orthorhombic yttrium trifluoride, Y 3d core level, reference: yttrium, in space group 194 by r2SCAN -> binding energy from the valence band top 154.81 eV, binding energy shift -0.99 eV, initial state part of the shift -4.33 eV, screening part of the shift 3.34 eV
Li8TaNb7O24 (R3), Nb 3d core level, reference: niobium, in space group 229 by r2SCAN -> binding energy from the valence band top 204.37 eV, binding energy shift 2.07 eV, initial state part of the shift 0.23 eV, screening part of the shift 1.84 eV
beta-molybdenum disilicide, Si 2p3/2 core level by HSE06 -> binding energy from the valence band top 100.12 eV
ScSb₃Te₆ (No. 166), Sb 3d5/2 core level by HSE06 -> binding energy from the valence band top 525.80 eV
trirutile zinc tantalate, O 1s core level by HSE06 -> binding energy from the valence band top 526.84 eV
Bi₄As₂Se₃ (No. 164), Bi 4f core level, reference: bismuth, in space group 166 by r2SCAN -> binding energy from the valence band top 157.35 eV, binding energy shift 0.35 eV, initial state part of the shift 0.28 eV, screening part of the shift 0.07 eV
orthorhombic calcium metatantalate, Ta 4f core level, reference: tantalum, in space group 229 by r2SCAN -> binding energy from the valence band top 23.24 eV, binding energy shift 1.64 eV, initial state part of the shift -0.21 eV, screening part of the shift 1.85 eV
cubic tungsten(VI) oxide, O 1s core level, reference: IrO2, in space group 136 by r2SCAN -> binding energy from the valence band top 528.04 eV, binding energy shift -1.96 eV, initial state part of the shift -2.82 eV, screening part of the shift 0.87 eV
SiC (silicon carbide) (No. 186), Si 2p core level, reference: silicon, in space group 227 by r2SCAN -> binding energy from the valence band top 99.12 eV, binding energy shift 0.33 eV, initial state part of the shift -0.48 eV, screening part of the shift 0.82 eV
Gd2O3 (Ia-3), O 1s core level by HSE06 -> binding energy from the valence band top 525.95 eV
V₅S₈ (pentavanadium octasulfide) (No. 12), S 2p core level, reference: 2H-TaS2, in space group 194 by r2SCAN -> binding energy from the valence band top 161.19 eV, binding energy shift 0.38 eV, initial state part of the shift 0.35 eV, screening part of the shift 0.03 eV
Zn2SiO4-III (Pnma), Zn 2p3/2 core level by HSE06 -> binding energy from the valence band top 1016.44 eV